Q: What does PET-OMAD-S (machine-learned potential) give for O3-NaRhO₂ in R3̄m (remark: without LO-TO splitting)?
A: The highest zone-center phonon is 512 cm⁻¹.

Q: What does DFT-PBEsol give for fluorite-type ScH2 in Fm-3m?
A: The density is 2.951 g/cm³, the mean distance to the nearest neighbour is 2.047 Å, the lattice constant a is 4.728 Å and the mean distance from the Sc site to its 8 nearest neighbours is 2.047 Å.
In the lab, it shows a density of 2.851 g/cm³ (CaF2 type, 298 K) and a = 4.783 Å (cubic).

Q: What does DFT-r2SCAN give for LaRh₃B₂ in P6/mmm?
A: The density of states within about 0.2 eV of the Fermi level is 0.471 states/eV per atom.

Task: estimate the DFT-PBEsol result for OsAl in Pm-3m.
Answer: volume 13.4 Å³ per atom